Calculated properties

When the splitting of surface-bound CH₃CH₂OH into surface-bound CH₃CH₂O and H on the rhodium (111) surface already carrying 1.9 cyclopentadienyl ligands per square nanometer (lateral cell area: 1.57 nm²) is calculated with rev-vdW-DF2, the oxygen-hydrogen distance in the activated complex (bond being broken) is 1.51 Å, the abs(ν_imag) at the TS, rigid slab is 613 cm-1, the q_ads(TS), net Bader charge is -0.33 e and the zero-point energy correction to the forward activation energy is -0.22 eV.

When the reaction COOH* → CO2* + H* on Si/Ti-terminated Ti5Si3(0001) is calculated with rev-vdW-DF2 (remark: the program warned about an electronic state), the oxygen-hydrogen distance in the activated complex (bond being broken) is 1.27 Å, the abs(ν_imag) at the TS, rigid slab is 1346 cm-1, the q_ads(TS), net Bader charge is -1.12 e and the zero-point energy correction to the forward activation energy is -0.16 eV.